First-principles data

[r²SCAN+rVV10] OH on C-type (bixbyite) In₂O₃(111) after fluorination to 3.4 bridging F per square nanometre, molecular adsorbate, areal density 0.56 nm⁻²: shortest bond from adsorbate O to surface In = 2.27 Å, largest change in O-H bond length on adsorption = -0.002 Å